compound  symmetry  case  experiment  theory  remark  result
Al4N3P  Pm, #6  -  -  DFT-PBE  -  minimum optical phonon frequency ω_min at the Γ point (imaginary modes negative) 156.3 cm⁻¹
BaCuGaP2  I-4m2, #119  -  -  SevenNet-0 (machine-learned potential)  -  E_form -0.62 eV/atom
CrZr2N3  I4/mmm, #139  -  -  MACE-MPA-0 (machine-learned potential)  -  stiffness matrix element C44 80.72 GPa; isotropic Poisson ratio (VRH) 0.300; isotropic aggregate VP 7.454 km/s; speed of sound (shear waves, polycrystal) 3.982 km/s; Debye characteristic temperature from elastic data 589.1 K
Cd2SeTe  R3m, #160  +2% equibiaxial strain in (0001)  -  PBE+D3(BJ)  -  minimum optical phonon frequency ω_min at the Γ point (imaginary modes negative) 28.69 cm⁻¹
Pb2FeTeO6  Fm-3m  -  -  DFT-PBE  doubtful  mean density of states in a window of roughly ±0.2 eV centred on EF 0.171 states/eV per atom; spin polarization near the Fermi level -83.10 %
SnCdSSe  -  sheet  -  SCAN  -  calculated electronic band gap 0.77 eV
Al5PAs2Sb2  Cm, #8  under uniaxial strain of +1.2% in the [001] direction  -  DFT-PBE  -  volume per atom 25.5 Å^3/atom
MgFBr  P63/mmc, #194  under uniaxial strain of +2.4% in the [1-100] direction  -  optB88-vdW  -  electron effective mass m* 0.38 mₑ
SrPbF4  R-3m  -1% biaxial strain in the (0001) plane  -  DFT-PBE  -  volume per atom 17.2 Å^3/atom
Li8ZrO6  R-3, #148  -  formation enthalpy = -2.4631 eV/atom (298 K)  DFT-PBEsol  -  E_form -2.28 eV/atom
Cu2GaAlO4  Pnnm, #58  -3% equibiaxial strain in (001)  -  DFT-PBEsol  -  volume per atom 10.1 Å^3/atom
W2Mo2SeTe7  P3m1, #156  -  -  vdW-DF-cx  -  electron effective mass m* 0.52 mₑ
MoCrSi2  P21, #4  -0.8% equibiaxial strain in (100)  -  DFT-r2SCAN  -  volume per atom 13.0 Å^3/atom
Zr3TiC4  Pm-3m, #221  in the HfZr3C4 lattice  -  DFT-PBEsol  doubtful  mean density of states in a window of roughly ±0.2 eV centred on EF 0.146 states/eV per atom
Pt3TeSe5  P3m1, #156  -  -  PBE+D3(BJ)  -  volume per atom 20.4 Å^3/atom
Sn3S2Se4  P3m1  -  -  PET-OMAD-S+D3(BJ) (machine-learned potential)  doubtful: it relaxed to a cell whose proportions differ from the given one's by over 8%  bulk modulus K 43 GPa